Calculated properties

Fe2Co5Ge (Pbam), (110) surface by DFT-r2SCAN => surface energy 2.2 J/m²
Ag18ZnN6Se5O18 (P1), (100) surface by DFT-r2SCAN => surface energy 0.5 J/m²
MoNiP(110) slab (Pnma, no. 62), non-spin-polarized by DFT-r2SCAN => surface energy 1.9 J/m²
La5Sn3C (P63/mcm), (10-11) surface by DFT-r2SCAN => surface energy 0.8 J/m²
fcc Cu(311) slab by r2SCAN+rVV10 => surface energy 2.1 J/m² [experimental value: Cu (Fm-3m): mean surface energy 1.65 J/m²]
GeO6PbTe(0001) slab (P312, no. 149) by r2SCAN+rVV10 (remark: may be polar) => surface energy 1.7 J/m²
GaHf3N(011) slab (Cmcm, no. 63) by DFT-r2SCAN => surface energy 2.1 J/m²
AgGePr(0001) slab (P63mc, no. 186) by DFT-r2SCAN => surface energy 1.4 J/m²
Y5Mg24 (I-43m), (310) surface by DFT-r2SCAN => surface energy 0.9 J/m²
O20VZr9(201) slab (P1, no. 1) by r2SCAN+U => surface energy 1.2 J/m²
Sc5Te8 (C2/m), (100) surface by DFT-r2SCAN => surface energy 0.5 J/m²
AgAs2PbS5Tl(10-1) slab (P-1, no. 2) by DFT-r2SCAN => surface energy 0.2 J/m²
LiRu2O6 (P42/mnm), (201) surface by DFT-r2SCAN => surface energy 0.8 J/m²
pyrite-type ZnSe2 (Pa-3), (100) surface by DFT-r2SCAN => surface energy 0.3 J/m²
L12 AgAu3(111) slab by DFT-r2SCAN => surface energy 0.9 J/m²
CoSb2Zr6(11-21) slab (P-62m, no. 189), non-spin-polarized by DFT-r2SCAN => surface energy 1.6 J/m²
Ag2Lu2Sn(100) slab (P4/mbm, no. 127) by DFT-r2SCAN => surface energy 1.1 J/m²
CuNbSi2(102) slab (P4/nmm, no. 129) by DFT-r2SCAN => surface energy 2.1 J/m²
HoGaGe (P63/mmc), (10-12) surface by DFT-r2SCAN => surface energy 0.6 J/m²
CuInSiTe4(110) slab (I-4, no. 82) by r2SCAN+rVV10 => surface energy 0.6 J/m²
Ta4Nb2C5 (C2/m), (131) surface by DFT-r2SCAN => surface energy 1.9 J/m²
Cd5Se4Te(130) slab (I-4, no. 82) by r2SCAN+rVV10 => surface energy 0.6 J/m²
Ta3Ru3Pt2 (Pmmm), (001) surface by DFT-r2SCAN => surface energy 2.8 J/m²
HeHf2Lu2O7(100) slab (Fd-3m, no. 227) by DFT-r2SCAN => surface energy 1.9 J/m²
ClF47Mo8(111) slab (I4mm, no. 107) by r2SCAN+rVV10 => surface energy 0.0 J/m²
AlBaLaO4(001) slab (P212121, no. 19) by DFT-r2SCAN => surface energy 1.1 J/m²
Fe3Co (P4/mmm), (310) surface by RPBE => surface energy 2.3 J/m²
SiC6P2H18Cl4(010) slab (P21/c, no. 14) by r2SCAN+rVV10 => surface energy 0.1 J/m²
c-S2Ti(100) slab by DFT-r2SCAN => surface energy 0.4 J/m²
Ba5Ga5Sb(20-21) slab (P-6m2, no. 187) by DFT-r2SCAN => surface energy 0.6 J/m²
In3Rh2Y3(10-11) slab (P-62m, no. 189) by DFT-r2SCAN => surface energy 1.2 J/m²
MgGeBr4 (P2/m), (10-1) surface by r2SCAN+rVV10 => surface energy 0.2 J/m²